Formula & Space group & System & Theory & Calculated bandgap [eV] \\
\hline
orthorhombic Au$_{3}$Sb$_{2}$ & #72 & - & SCAN+rVV10 & 0.00 \\
(11$\bar{2}$0)-oriented hexagonal LiSrP surface & #187 & 6.4 Å slab & r2SCAN meta-GGA & 0.48 \\